DFT results

With r²SCAN, we obtain for a neutral missing Ga atom (VGa) (site 1 of 6) in Ga3AlN3As in #6 (32-atom cell, from the pure elements) a formation energy E_f of 2.06 eV.
With r²SCAN, we obtain for a neutral missing Rh atom (VRh) in Rh2Cu5 intermetallic in #2 (28-atom cell, Cu-rich) a formation energy E_f of 1.13 eV.
Calculations on a neutral missing P atom (VP) (site 7 of 7) in Ga8P7As in #8 (32-atom cell, from the pure elements) with PBEsol (remark: doubtful: it relaxed to a cell whose proportions differ from the given one's by over 8%) yield a formation energy E_f of 3.28 eV.
Calculations on a neutral O vacancy (site 2 of 3) in BaCaHf2O6 in Imm2 (30-atom cell, from the pure elements) with HSE06 (remark: doubtful) yield a formation energy E_f of 6.70 eV.
Calculations on a neutral Zn vacancy (site 1 of 3) in HgZn5S4Te2 in R3 (24-atom cell, from the pure elements) with LDA (remark: doubtful: it includes the strain energy of another functional's geometry) yield a formation energy E_f of 2.82 eV.
With optB88-vdW, we obtain for a neutral Li interstitial in Pb7SSe4Te2 in C2/m (42-atom cell, from the pure elements) (remark: doubtful: it includes the strain energy of another functional's geometry) a formation energy E_f of -0.15 eV.
Calculations on a neutral missing Ni atom (VNi) (site 1 of 4) in Ca3LaNi8 intermetallic in #160 (36-atom cell, from the pure elements) with r2SCAN-L (remark: doubtful: it includes the strain energy of another functional's geometry) yield a formation energy E_f of 1.31 eV.
With vdW-DF-cx, we obtain for a neutral missing Au atom (VAu) (site 1 of 4) in Au4Ag5InSn2 intermetallic in #156 (48-atom cell, from the pure elements) (remark: doubtful: it includes the strain energy of another functional's geometry) a formation energy E_f of 1.23 eV.
Calculations on a neutral As vacancy in Rb2NaAsF6 in Fm-3m (40-atom cell, from the pure elements) with PBEsol (remark: doubtful) yield a formation energy E_f of 4.72 eV.
Calculations on a neutral As vacancy (site 3 of 6) in In5GaAs6 in P3m1 (36-atom cell, from the pure elements) with LDA (remark: doubtful: it includes the strain energy of another functional's geometry) yield a formation energy E_f of 2.55 eV.
Calculations on a neutral Ni vacancy (site 3 of 4) in LaY3Ni8 in Cm (36-atom cell, from the pure elements) with LDA (remark: doubtful: it includes the strain energy of another functional's geometry) yield a formation energy E_f of 2.02 eV.
Calculations on a neutral missing O atom (VO) (site 2 of 3) in BaPtAs2O8 in #12 (36-atom cell, from the pure elements) with r2SCAN+D3(BJ) yield a formation energy E_f of 2.18 eV.
Calculations on a neutral missing Mn atom (VMn) (next to 4 Nb and 4 Ta) in TaNb2Mn3 intermetallic in #123 (24-atom cell, from the pure elements) with HSE06 (remark: doubtful: it includes the strain energy of another functional's geometry) yield a formation energy E_f of 1.23 eV.
With r2SCAN+D3(BJ), we obtain for a neutral Se interstitial (Se_{i}) in Sb4SSeTe4 in #160 (40-atom cell, from the pure elements) a formation energy E_f of 2.08 eV.
With HSE06, we obtain for a neutral missing Ca atom (VCa) in calcium magnesium zinc germanide (Ca2MgZn4Ge3) in #115 (30-atom cell, from the pure elements) (remark: doubtful: it includes the strain energy of another functional's geometry) a formation energy E_f of 2.72 eV.
Calculations on neutral Ge on the Au site (GeAu) in zirconium gold germanide (ZrAuGe2) in #123 (32-atom cell, from the pure elements) with HSE06 (remark: doubtful: it includes the strain energy of another functional's geometry) yield a formation energy E_f of 0.81 eV.
Calculations on neutral P on the As site (PAs) (site 2 of 3) in Ga8P5As3 in #1 (32-atom cell, from the pure elements) with TM (remark: doubtful: it includes the strain energy of another functional's geometry) yield a formation energy E_f of -0.11 eV.
With r2SCAN+SOC, we obtain for a neutral missing La atom (VLa) (14-fold site) in La5Ag2Sn intermetallic in #140 (32-atom cell, from the pure elements) (remark: doubtful: it includes the strain energy of another functional's geometry) a formation energy E_f of 1.29 eV.
With r²SCAN, we obtain for a neutral Mo vacancy in W7Mo in Im-3m (32-atom cell, W-rich) (remark: doubtful) a formation energy E_f of 3.62 eV.
With PET-OMAD-S (machine-learned potential), we obtain for a neutral Ca interstitial (Ca_{i}) in Ba2CaAu intermetallic in #123 (32-atom cell, from the pure elements) a formation energy E_f of 1.49 eV.
With PBEsol, we obtain for a neutral Pd vacancy in CaPd2Ga3 in P6/mmm (36-atom cell, from the pure elements) a formation energy E_f of 1.64 eV.
Calculations on a neutral missing In atom (VIn) (next to 4 P) in In3Ga3P4As2 in #25 (24-atom cell, from the pure elements) with PBEsol (remark: doubtful) yield a formation energy E_f of 4.15 eV.
With r²SCAN, we obtain for a neutral missing vanadium atom (Va_{V}) (8-fold site) in vanadium phosphide (V5P3) in #193 (32-atom cell, P-rich) a formation energy E_f of -0.22 eV.
With r²SCAN, we obtain for a neutral missing vanadium atom (Va_{V}) (site 3 of 3) in titanium niobium vanadium nitride (TiNb2V3N6) in #1 (36-atom cell, from the pure elements) (remark: doubtful: it includes the strain energy of another functional's geometry) a formation energy E_f of -0.03 eV.
Calculations on neutral Ni on the Ti site (NiTi) in TiNi2Ga intermetallic in #123 (32-atom cell, from the pure elements) with SevenNet-l3i5 (machine-learned potential) yield a formation energy E_f of 0.33 eV.
Calculations on a neutral missing Mg atom (VMg) (10-fold site) in SrMg5Zn2 intermetallic in #71 (24-atom cell, from the pure elements) with PBEsol yield a formation energy E_f of 1.00 eV.
Calculations on a neutral missing Ni atom (VNi) in AgCuNiSn intermetallic in #166 (32-atom cell, from the pure elements) with r2SCAN+rVV10 yield a formation energy E_f of -0.02 eV.
Calculations on a neutral Se vacancy in a sheet of AgSeO3 (20-atom cell, from the pure elements) with PBEsol yield a formation energy E_f of 4.37 eV.
With MACE-MPA-0 (machine-learned potential), we obtain for neutral O at an interstitial site (O_{i}) in hafnium gallium tin nitride (Hf4GaSnN2) in #187 (32-atom cell, from the pure elements) a formation energy E_f of -3.97 eV.
With vdW-DF2, we obtain for a neutral missing Al atom (VAl) (site 8 of 9) in Pt4NiCuAl9 intermetallic in #8 (45-atom cell, from the pure elements) (remark: doubtful: it includes the strain energy of another functional's geometry) a formation energy E_f of 0.84 eV.
With PET-OMat-S+D3(BJ) (machine-learned potential), we obtain for a neutral missing Te atom (VTe) in Hf3S5Te in #157 (54-atom cell, from the pure elements) a formation energy E_f of 2.30 eV.
With PET-OMat-S (machine-learned potential), we obtain for a neutral missing Sn atom (VSn) (9-fold site) in Ta4Ni5Sn5 intermetallic in #82 (28-atom cell, from the pure elements) a formation energy E_f of 4.05 eV.